First-principles data

AlPS4 [P-42c] by r²SCAN+rVV10 -> ΔEf -0.69 eV per atom
LaZrCu [Cmcm] by r2SCAN -> hyperbolic bandwidth 0.00 eV, mean ε2 over 800–2500 nm (interband only, no Drude term) 42